Computed values

formula, space group, system, theory, result
DyInS2, R-3m, interstitial hydrogen atom (H_i), "the study of a defect (r2SCAN+rVV10, against HSE06's band edges)", E_f(defect) at EF = (EV + EC)/2 for the most favorable chemical potentials 1.40 eV; formation energy of interstitial H⁺ with the Fermi level at the valence band maximum 1.31 eV
Al2I13Nb3Se, P1, interstitial hydrogen atom (H_i), "the study of a defect (r2SCAN+rVV10, against HSE06's band edges)", E_f(defect) at EF = (EV + EC)/2 for the most favorable chemical potentials 1.06 eV
half-Heusler IrSbTi, -, interstitial hydrogen atom (H_i), "the study of a defect (r2SCAN+rVV10, against HSE06's band edges)", E_f(defect) at EF = (EV + EC)/2 for the most favorable chemical potentials 1.69 eV
AlCuSe4Zn2, I-42m, interstitial hydrogen atom (H_i), "the study of a defect (r2SCAN, against HSE06's band edges)", E_f(defect) at EF = (EV + EC)/2 for the most favorable chemical potentials 1.98 eV
AsSe3Y3, Pm-3m, chlorine-on-selenium substitution (Cl_Se), "the study of a defect (r2SCAN+rVV10, against HSE06's band edges)", E_f(defect) at EF = (EV + EC)/2 for the most favorable chemical potentials -0.41 eV
GeHf2O8Si, I-4, interstitial copper atom (Cu_i), "the study of a defect (r2SCAN, against HSE06's band edges)", E_f(defect) at EF = (EV + EC)/2 for the most favorable chemical potentials 4.25 eV; mid-gap formation enthalpy ΔHf of the Cu interstitial (Δμ_Cu = 0 relative to the element) 4.25 eV
AgFSSr, P4/nmm, silver vacancy (V_Ag), "the study of a defect (r2SCAN+rVV10, against HSE06's band edges)", E_f(defect) at EF = (EV + EC)/2 for the most favorable chemical potentials -0.62 eV
orpiment (arsenic trisulfide), -, antisite arsenic on the sulfur sublattice (As_S), "the study of a defect (r2SCAN+rVV10, against HSE06's band edges)", E_f(defect) at EF = (EV + EC)/2 for the most favorable chemical potentials 1.18 eV
Ag20Ge10OS20, P-1, interstitial hydrogen atom (H_i), "the study of a defect (r2SCAN, against HSE06's band edges)", E_f(defect) at EF = (EV + EC)/2 for the most favorable chemical potentials 1.24 eV
LaMgSe3TeY, Pnma, lithium-on-magnesium substitution (Li_Mg), "the study of a defect (r2SCAN, against HSE06's band edges, with one trapped carrier's self-interaction removed)", E_f(defect) at EF = (EV + EC)/2 for the most favorable chemical potentials 0.41 eV
Mo3NiS14W4, R3, interstitial hydrogen atom (H_i), "the study of a defect (r2SCAN+rVV10, against HSE06's band edges)", E_f(defect) at EF = (EV + EC)/2 for the most favorable chemical potentials 1.96 eV
germanium dibromide (GeBr2), Pnma, interstitial hydrogen atom (H_i), "the study of a defect (r2SCAN+rVV10, against HSE06's band edges)", E_f(defect) at EF = (EV + EC)/2 for the most favorable chemical potentials 1.86 eV; formation energy of interstitial H⁺ with the Fermi level at the valence band maximum 1.08 eV
AgGaTeSe, I212121, Zn on Ga's site, "the study of a defect (r2SCAN+rVV10, against HSE06's band edges)", E_f(defect) at EF = (EV + EC)/2 for the most favorable chemical potentials 0.59 eV
Cu3TaTe4, P-43m, interstitial H, "the study of a defect (r2SCAN, against HSE06's band edges)", E_f(defect) at EF = (EV + EC)/2 for the most favorable chemical potentials 1.82 eV
BaP10, Cmc21, silicon-on-phosphorus substitution (Si_P), "the study of a defect (r2SCAN, against HSE06's band edges)", E_f(defect) at EF = (EV + EC)/2 for the most favorable chemical potentials 1.29 eV
Al3GaN4, Pmn21, interstitial copper atom (Cu_i), "the study of a defect (r2SCAN, against HSE06's band edges, with one trapped carrier's self-interaction removed)", E_f(defect) at EF = (EV + EC)/2 for the most favorable chemical potentials 4.75 eV; mid-gap formation enthalpy ΔHf of the Cu interstitial (Δμ_Cu = 0 relative to the element) 4.71 eV
Mg2GeSeBr2Cl2, P3m1, S on Cl's site, "the study of a defect (r2SCAN+rVV10, against HSE06's band edges, with one trapped carrier's self-interaction removed)", E_f(defect) at EF = (EV + EC)/2 for the most favorable chemical potentials 0.04 eV
Ba2GaNbO6, Fm-3m, potassium-on-barium substitution (K_Ba), "the study of a defect (r2SCAN, against HSE06's band edges, with one trapped carrier's self-interaction removed)", E_f(defect) at EF = (EV + EC)/2 for the most favorable chemical potentials 0.02 eV
MgSe4Zn, P21/c, interstitial hydrogen atom (H_i), "the study of a defect (r2SCAN, against HSE06's band edges)", E_f(defect) at EF = (EV + EC)/2 for the most favorable chemical potentials 1.39 eV